First-principles data

Task: estimate the PBEsol ΔSCF on r²SCAN+rVV10 geometries result for a Cl atom (in Cl2Ge; bonded to Ge) of reacted GeCl4 (split into Cl2Ge (on O and Ru) and 2 × Cl (on Ru)) on Ru(0001), with a quarter layer of O in hcp hollows (2×2) (coverage 0.99 per nm²) (remark: not checked against measurements; other products may be lower).
Answer: core-level Cl 2p3/2 binding-energy shift (relative to Cl bonded to Ge in gaseous GeCl4, after adding the adsorbate-free surface's work function) -2.70 eV